Task: estimate the RPBE//rev-vdW-DF2 result for Zr(CH3)F3 on aluminum-terminated D0₂₃-structured ZrAl3(110) (remark: the same calculation in rev-vdW-DF2 missed its lab check).
Answer: formation energy referenced to solid Zr and gas-phase CH4, HF and H2 -5.15 eV

Task: estimate the r2SCAN + T-matrix result for Si on In's site in zinc-blende InP in F-43m (charge +1) (remark: not checked against measurements; the defect's scattering is probably a little low; a charged defect's resonance can depend on the cell's size).
Answer: f_res,min from the phonon scattering phase shifts, sharp or broad resonance 3.1 THz

Q: What does ωB97M-V/SMD//B3LYP-D4 give for the aqueous cleavage of the Si-O bond of Si(OH)2-O in the ring Si(OH)2O(SiH2O)3 (a cluster model of SiO2) by H3PO4 with H3O⁺ (3 further explicit waters, etchant at 1 mol/L, its parts already together, associative path) (remark: this method missed its lab check)?
A: The activation free energy at 25 °C (largest rise from the reactants or any earlier minimum) is 70.0 kJ/mol and the base-10 logarithm of the per-bond Eyring rate in s⁻¹ at 25 °C and a pre-associated etchant concentration of 1 mol L⁻¹ is 0.5.

Task: estimate the r2SCAN ΔSCF on r2SCAN+rVV10 geometries result for a Si atom (in SiH3; bonded to 3 H, and to N of the surface) of reacted SiH3Cl (split into SiH3 (on N and Ti) and Cl (on Ti)) on clean TiN(100) surface (coverage 0.86 per nm²) (remark: not checked against measurements; other products may be lower).
Answer: Si 2p3/2 CLS (reference: Si bonded to 3 H and Cl in SiH3Cl gas, WF of the adsorbate-free surface added) -3.65 eV, initial-state part of the Si 2p3/2 shift (relative to Si bonded to 3 H and Cl in gaseous SiH3Cl, after adding the adsorbate-free surface's work function) -0.82 eV and final-state (screening) part of the Si 2p3/2 shift (relative to Si bonded to 3 H and Cl in gaseous SiH3Cl, after adding the adsorbate-free surface's work function) -2.83 eV

Task: estimate the HSE06 on r2SCAN geometries result for an H on metal at interstitial H (charge -1) in a-InGaZnO (In:Ga:Zn = 4:1:1) (remark: such values missed their lab check, which had only other elements; a learned potential made the glass; some sites aren't minima in HSE06; some sites include a lasting rearrangement of the glass; most sites probably have a lower form).
Answer: ²H quadrupole coupling e²qQ/h (C_Q), average magnitude over 28 sites 0.058 MHz, magnitude of the ²H NQCC C_Q, lowest of 28 sites 0.028 MHz, highest absolute value of C_Q(²H) across 28 sites 0.081 MHz, ²H NQCC (C_Q) magnitude scatter (1σ, N = 28 sites) 0.015 MHz and mean ²H abs(C_Q), 7 sites bonded to 2 In 0.054 MHz

Task: estimate the binary-encounter-Bethe (BEB) theory on G0W0 levels//ωB97X-D3(BJ) result for gaseous MoO2Cl(OiPr) (name: chloro(isopropoxo)dioxomolybdenum) (remark: not checked against measurements).
Answer: maximum total ionisation cross section by electron impact 20.3 Å² and electron impact energy at maximum σ_ion 83 eV

Task: estimate the PBEsol on rescaled r2SCAN geometries result for a free-standing [110] NW (diameter 1.57 nm) of tetragonal tantalum phosphide in I41md, tetragonal (58 atoms per repeat, as Ta29P29) (remark: this method missed its lab check on elements' work functions; partly reconstructed from the ideal cut).
Answer: work function 4.26 eV

Q: What does DFT-PBEsol give for the band of the antisymmetric C-H stretch of CH3 bonded to N (mixed with the C-H stretch of CH3 bonded to Si; the lower in wavenumber of 2 such; 2 modes per cell) at the reacting site after the step SiMe3(NMe2) → SiMe3* + NMe2* on pristine β-Ga2O3(010) (1.4 nm² cell) (remark: not checked against measurements; the product may have lower forms; rough, from few k-points)?
A: The sum of the two in-plane components of the infrared intensity per cell is 64 km/mol.

Task: estimate the r2SCAN+rVV10 on rev-vdW-DF2 geometries result for an ordered monolayer of the carboxylic acid C5H10O2 (R-COOH → RCOO* + ½ H2, R = butyl) on pristine Ru(10-10) (3.49 molecules per nm², 2 per cell) (remark: not checked against measurements).
Answer: SAM formation energy per molecule vs the unfunctionalized surface and gas-phase precursor (negative if exothermic) -2.20 eV and φ (uncoated substrate) 4.83 eV

Q: What does DFT-r2SCAN give for a Zn atom (bonded to 4 O and 1 H; to 5 O without the defect; 1.85 Å from the defect) at an O vacancy with one H 3.9 Å away (charge -1; as H on metal; the missing O was bonded to 1 Ga and 3 Zn; the metals nearest to the vacant site are Ga at 1.6 Å, Zn at 1.6 Å, Ga at 2.0 Å, Ga at 3.2 Å and Ga at 3.3 Å) in a-InGaZnO (In:Ga:Zn = 1:3:2) (remark: such values missed their lab check; a learned potential made the glass; it may ionize in a larger cell; metals trap two of the electrons, and in HSE06 such forms are almost never as stable as charge +1)?
A: The zinc-67 quadrupolar coupling C_Q is -27.1 MHz and the asymmetry η_Q of the quadrupole coupling tensor is 0.42.

Task: estimate the DFT-r2SCAN result for the Na_i defect in tetragonal Ta4N5 in I4/m, tetragonal.
Answer: Bader charge on Na 0.82 e, Na site moment, m(Na) 0 μB, relaxation volume 5.4 Å³ and closest Na-N contact 2.21 Å

Q: What does DFT-HSE06 give for Si on N's site with added H near the interface of Si3N4 on the polar faces of GaN (3.9 Å into the GaN from interface 1, the Ga face, (0001), of GaN against Si3N4) (remark: one site in one model; includes a wider rearrangement of the stack; its depth differs with its charge; not checked against measurements)?
A: The binding energy of H referenced to interstitial H (4.9 Å into GaN), Fermi energy at the VBM of GaN, positive = bound is -0.72 eV, the E_b (positive = bound) vs. H_i at 4.9 Å depth in GaN, E_F = (E_V + E_C)/2 of GaN is -0.64 eV and the ΔE_b (positive if bound) with respect to H_i 4.9 Å deep in the GaN, E_F = E_CBM(GaN) is 0.60 eV.